formula	space group	method	remark	theoretical E_gap [eV]
ScGe2BiSe5	R3m	r²SCAN+rVV10	doubtful: the gap is so narrow that the bands may be crossed or inverted	0.14